Crystal, Symmetry, Functional, Density of states at the Fermi level [per eV per atom]
AgCaGa, C2/m, r2SCAN, 0.38
Fe₅PdPt₆, Cmmm, r2SCAN, 0.52
Li4SrYb2P4, Immm, r2SCAN, 0.52
FeGeY, I4/mmm, r2SCAN, 0.55
LaIr4Ge2, P42/mnm, r2SCAN, 0.41
NbAl12, Im-3, r2SCAN, 0.54
Cr₅P₃U, P2₁/m, r2SCAN, 0.46
AuTi, P4/mmm, r2SCAN, 0.75